Computed values

compound	space group	case	measured	method	remark	calculated band gap [eV]
RuFeS4	P2/m	-	-	GW (G0W0@PBEsol)	-	0.6
NaCl-type SnSe	-	-	SnSe (orthorhombic distorted rocksalt): band gap 0.9 eV	GGA-PBE	-	0.0
YSi2TaO8	I-4m2	+4.5% shear strain between [001] and [110]	-	HSE06@PBE	-	5.5
Mg3ZnCd2S3Se3	Cm	+3% uniaxial strain along [010], other dimensions held	-	GLLB-SC	-	3.0
AuPAsI	Pmm2	-	-	HSEsol	-	0.0
Ge2SbBiTe5	P3m1	-	-	HSE06@PBE	-	0.7
ordered In0.6Al0.4As	R3m	+2% biaxial strain in the (0001) plane, other dimensions held	-	optB88-vdW	doubtful: the gap is so narrow that the bands may be crossed or inverted	0.0
AsTe	Fm-3m	-1% biaxial strain in the (111) plane	-	DFT-LDA	-	0.0